DFT results

| formula | system | theory | remark | result |
|---|---|---|---|---|
| dissociation of adsorbed HCHO into CH₂* and O* on Ru(0001) bearing 1.3 2,4-dimethylpentadienyl per nm² | 1.59 nm² cell, dmpd: 2,4-dimethylpentadienyl | optB88-vdW//rev-vdW-DF2 | the same calculation in rev-vdW-DF2 missed its lab check on clean surfaces' barriers; any barrier to entering the layer is left out | E_a,app (from the gas-phase reactant) -0.40 eV |
| bond cleavage in H₂O₂* yielding OOH* and H* on the (111) facet of Ir after preadsorption of 1.9 C5H4Et per nm² | 1.61 nm² surface supercell | RPBE//rev-vdW-DF2 | any barrier to entering the layer is left out | E_a,app (from the gas-phase reactant) 0.65 eV |
| BH₃(a) → BH₂(a) + H(a) on the Mo(110) surface with a preadsorbed iodine density of 6.2 atoms/nm² | 1.12 nm² surface supercell | optB88-vdW//rev-vdW-DF2 | the same calculation in rev-vdW-DF2 missed its lab check on clean surfaces' barriers; any barrier to entering the layer is left out | E_a,app (from the gas-phase reactant) -1.61 eV |
| reaction Al(N(CH3)2)3* → Al(N(CH3)2)2* + N(CH3)2* on Al-terminated RuAl(100) precovered with 14.9 Al per nm² | 1.61 nm² surface supercell | rev-vdW-DF2 | this method missed its lab check on clean surfaces' barriers; the layer is metastable | E_a,app (from the gas-phase reactant) -1.49 eV; TS energy shift, covered minus clean surface, gas-referenced 0.67 eV |
| reaction Cu(dmap)2* → Cu(CH3N(CH3)CH2CH(CH2)O)(dmap)* + H* on Al-terminated θ-CuAl2(001) precovered with 1.6 dmap per nm² | 1.83 nm² cell, dmap: 1-dimethylamino-2-propoxide | r2SCAN+rVV10//rev-vdW-DF2 | the same calculation in rev-vdW-DF2 missed its lab check on clean surfaces' barriers; the surface itself rearranges; the layer rearranges into a higher form than its reference, and a lower one may exist | E_a,app (from the gas-phase reactant) -1.30 eV |
| reaction Si2Cl6* → 2 SiCl3* on Co/Si-terminated CoSi(100) precovered with 1.9 (Cp) per nm² | 1.56 nm² surface supercell | RPBE//rev-vdW-DF2 | the barrier may be far too high, as the path may not begin at the reactant's lowest pose | E_a,app (from the gas-phase reactant) 2.22 eV |
| elementary step Ni(CO)₄* → Ni(CO)₃* + CO* over the Si termination of NiSi₂(111) in the presence of preadsorbed iodine (5.2 atoms/nm²) | 1.15 nm² surface supercell | RPBE//rev-vdW-DF2 | only an estimate, as no saddle converged | E_a,app (from the gas-phase reactant) 2.60 eV |
| the reaction SiH3CH3* → SiH2CH3* + H* on Si-terminated PtSi(011) (axes b < a < c) precovered with 5.1 F per nm² | 1.58 nm² cell | rev-vdW-DF2 | this method missed its lab check on clean surfaces' barriers; any barrier to entering the layer is left out | E_a,app (from the gas-phase reactant) -0.03 eV |
| dissociation of adsorbed MoI₄ into adsorbed MoI₃ and I on the H-covered, Si-terminated Mo₃Si(110) surface (14.8 H nm⁻²) | 1.35 nm² surface supercell | rev-vdW-DF2 | this method missed its lab check on clean surfaces' barriers; the layer rearranges into a higher form than its reference, and a lower one may exist | E_a,app (from the gas-phase reactant) -2.69 eV; TS energy shift, covered minus clean surface, gas-referenced 1.09 eV |
| surface reaction MoO₂Br₂_ad → MoOBr₂_ad + O_ad on Si-terminated MoSi₂(112) (tetragonal phase) in the presence of 8.1 coadsorbed Cl per nm² | 1.24 nm² surface supercell | r2SCAN+rVV10//rev-vdW-DF2 | the same calculation in rev-vdW-DF2 missed its lab check on clean surfaces' barriers; the layer has a lower arrangement that the search missed; the surface itself rearranges; the layer rearranges into a higher form than its reference, and a lower one may exist; may include a further rebuilding of the surface; any barrier to entering the layer is left out; the top lies below the separated reactants or products | E_a,app (from the gas-phase reactant) -1.24 eV |
| dissociation Si₃H₈* → SiH₃SiH₂SiH₂* + H* on the mixed Ru/Si-terminated RuSi(110) surface (CsCl structure) precovered with 2.1 tmm per nm² | 0.97 nm² cell, tmm: trimethylenemethane | r2SCAN+rVV10//rev-vdW-DF2 | the same calculation in rev-vdW-DF2 missed its lab check on clean surfaces' barriers | E_a,app (from the gas-phase reactant) -2.71 eV; TS energy shift, covered minus clean surface, gas-referenced 0.74 eV |
| reaction Ni(CH2CHCH2)(Cp)* → Ni(CH2CCH2)(Cp)* + H* on Ni-terminated δ-Ni2Si(100) (axes b < a < c) precovered with 1.9 CH2CHCH2 per nm² | 1.05 nm² surface supercell | RPBE//rev-vdW-DF2 | the layer rearranges into a higher form than its reference, and a lower one may exist; close to its periodic image, so may depend on the cell's size; DFT didn't follow the whole path | E_a,app (from the gas-phase reactant) 1.94 eV |